PET-MAD-S 1.6 (machine-learned potential) gives Zr-site Mg (7-fold site) in tetragonal Zr5Te4 (space group I4/m, #87) (substitution level 1/15) a substitution energy of 0.87 eV.

LDA gives a 2D form of orthorhombic SnTe (space group Pnma, #62) (N = 2 layers) an ionization energy of 4.37 eV.

r2SCAN+D4 gives K5RbBr6 (space group Cm) a highest zone-centre vibration of the computed cell of 149.1 cm⁻¹ and an energy of mixing from RbBr and KBr in the R3m structure of 0.588 meV/atom.

PBEsol predicts that a neutral Sc-on-Y antisite defect in cubic YScAgIn (space group F-43m, #216) (32-site supercell, all Δμ = 0 relative to the elemental phases) has a defect formation energy of 0.08 eV.

r2SCAN gives the cubic Ta3Mo (110) surface (space group Fm-3m, #225) (d_slab = 9.2 Å) a surface energy of 2.60 J/m2.

HSE06 predicts that As substituting for Te (site 2 of 5) in Pb2Sn8Se5Te5 (space group P1) (1 in 10) has a calculated gap between filled and empty levels of 0.000 eV.

r2SCAN gives the (100) surface of Ga2Sn2Bi (space group I4/mmm) (7.7 Å film) a surface energy of 0.29 J/m2.

vdW-DF3-opt2 predicts that a (110) film of Au2Al (about 8 Å thick, with Ga for the outermost Al) has a work function of 4.86 eV.

HSE06 gives the monoclinic Rb2TeO2F4 (110) surface (space group C2/m, #12) (d_slab = 10.4 Å) a calculated band gap of 5.28 eV.

r2SCAN gives monoclinic BaH2Sn2O4 (space group P2_1/m, #11) a calculated widest gap near the Fermi level of 2.336 eV and a calculated gap between filled and empty levels of 2.336 eV.

r2SCAN predicts that Hf-site Ta (site 2 of 2) in tetragonal Hf3Ti2N5 (space group I4/mmm, #139) (substitution level 1/15) has a lattice constant a of 3.126 Å, a lattice constant c of 22.20 Å, a mean distance from the doped site to its 6 nearest neighbours of 2.222 Å and a change in volume per atom of -0.380 %.

PBEsol+SOC gives rhombohedral GdTlTe2 (space group R-3m, #166) a largest spin moment on one atom of 6.713 μB and a largest orbital moment on one atom, in size of 0.108 μB.

r2SCAN gives Cu-site Zn in tetragonal Ta2CuAl5 (space group P4/mmm, #123) (substitution level 1/4) a substitution energy of -0.70 eV.

BLYP+D3 gives the (010) surface of K2CdSbH (space group P21/m) (9.6 Å film) an ionization energy of 2.73 eV.

r2SCAN+rVV10 gives O-site P (site 3 of 3) in triclinic K2LiBO3 (space group P1, #1) (substitution level 1/18) a net spin moment of the cell of 1 μB and a largest spin moment on one atom of 0.289 μB.

r2SCAN predicts that the (100) surface of MgMnGe (space group P4/nmm) (5.7 Å film) (remark: doubtful: it includes the strain energy of another functional's geometry) has a surface energy of 1.24 J/m2.

HSE06 predicts that tetragonal YPtAg2 (space group I4/mmm, #139) has a density of states within about 0.4 eV of the Fermi level of 0.250 states/eV per atom.

v2-sregTM predicts that tetragonal HfZr2Ga2 (space group P4/mbm, #127) has a calculated band gap of 0.00 eV.

r2SCAN+rVV10 gives the hexagonal FePt5 (10-10) surface (space group P-62m, #189) (d_slab = 16.5 Å) a surface energy of 2.57 J/m2.

PBEsol gives the (001) surface of Ce2Ni2Sn (space group Immm) (3.9 Å film) a mean distance to the nearest neighbour of 2.665 Å, a distance between the film's outermost nuclei of 2.829 Å and a shortest distance between two atoms of 2.460 Å.

LDA predicts that Nb5VIrAu (space group Pmm2) (remark: doubtful: it includes the strain energy of another functional's geometry) has an energy of mixing from V6IrAu and Nb6IrAu in the Pm-3 structure of 32.25 meV/atom.

HSE06 predicts that the trigonal PtAg2 (10-11) surface (space group P-3m1, #164) (d_slab = 6.9 Å) (remark: doubtful: it includes the strain energy of another functional's geometry) has a surface energy of 1.31 J/m2.

r2SCAN gives a neutral Te-site vacancy in cubic NiCuTe (space group F-43m, #216) (calculated in a cell of 24 atoms) a mean outward shift of the defect site's first shell of neighbours of 0.080 Å and a largest shift of a host atom of 0.095 Å.

EAM (force field) gives orthorhombic Fe6Co5NiPt2 (space group Amm2, #38) a shear modulus (Hill average) of 73.36 GPa, a Young's modulus (Hill average) of 196.7 GPa, a highest zone-centre vibration of the computed cell of 328.8 cm⁻¹, an energy of mixing from Fe3Co3Pt and Fe3Ni3Pt in the I4mm structure of -0.110 meV/atom, a Poisson's ratio (Hill average) of 0.340 and a longitudinal speed of sound in a polycrystal of 5.213 km/s.

PBEsol+DMFT predicts that CoNiCu (space group P4/nmm) has a largest lasting moment of a d shell in the paramagnet of 0.866 μB, a largest instantaneous moment of a d shell of 1.631 μB and a mass enhancement of the quasiparticles of 2.227.

GAM gives a neutral Nb-site vacancy in monoclinic NbOCl2Br (space group C2, #5) (30-site supercell, all Δμ = 0 relative to the elemental phases) (remark: doubtful: it includes the strain energy of another functional's geometry) a defect formation energy of 8.72 eV.

PBEsol gives FeGa (space group R-3m) a density of states within about 0.4 eV of the Fermi level of 0.748 states/eV per atom, a spin polarisation near the Fermi level of -30.56 % and a largest spin moment on one atom of 2.068 μB.

PBEsol gives Nb-site Ga in ferroelectric LiNbO3 (space group R3c, #161) (substitution level 1/8) a calculated widest gap near the Fermi level of 2.987 eV and a calculated gap between filled and empty levels of 0.279 eV. Experiment gives undoped LiNbO3 (trigonal, R3c) a band gap of 4.2 eV (single crystal).

PBEsol gives N-site S (site 1 of 5) in trigonal InAl5N5As (space group P3m1, #156) (substitution level 1/15) a density of states within about 0.4 eV of the Fermi level of 0.163 states/eV per atom.

r2SCAN+D3(BJ) gives the trigonal BaAl2Ti2O8 (10-11) surface (space group P-3, #147) (d_slab = 4.1 Å) an ionization energy of 6.70 eV.

PBEsol+DMFT predicts that the tetragonal IrCoAl2 (110) surface (space group P4/mmm, #123) (d_slab = 8.3 Å) has a largest lasting moment of a d shell in the paramagnet of 0.369 μB, a largest instantaneous moment of a d shell of 1.421 μB and a mass enhancement of the quasiparticles of 1.474.

PBEsol predicts that the (110) surface of Mg5AgSn4 (space group P4/mmm) (9.4 Å film) (remark: doubtful) has a density of states within about 0.2 eV of the Fermi level of 0.374 states/eV per atom.